Simulation summary

rhombohedral Ge<sub>3</sub>Te<sub>4</sub> (space group R-3m), 2D form, 2 ML; BEEF-vdW (remark: doubtful); energy of cleavage 0.27 J/m2
Zr2TiMoSe8 (space group C2/m), sheet, 1 layer; r2SCAN+rVV10; energy of cleavage 0.37 J/m2
trigonal Nb<sub>3</sub>TeI<sub>7</sub> (space group P3m1), 2D form, 2 ML; r2SCAN+D3(BJ); energy of cleavage 0.33 J/m2
tetragonal indium lead fluoride (In<sub>2</sub>PbF<sub>4</sub>) (space group I4/mmm), 2D form, 1-layer slab; rVV10; energy of cleavage 0.45 J/m2